First-principles data

formula & space group & method & remark & result \\
\hline
AlYZn$_4$ & P6/mmm, no. 191 & r²SCAN & - & room-temperature resistivity 14.6 μΩ·cm \\
IrSbTe & Pca21 & LDA & doubtful: it includes the strain energy of another functional's geometry & formation enthalpy -0.44 eV/atom \\
K$_2$ThPbSeS$_3$ & Pm, no. 6 & PET-OMat-S (machine-learned potential) & - & average volume per atom 30.0 Å³/atom \\
InZn3GaSe6 & R3m & r2SCAN+D3(BJ) & without LO-TO splitting & highest phonon wavenumber at q = 0 (without LO–TO splitting) 268 cm^-1 \\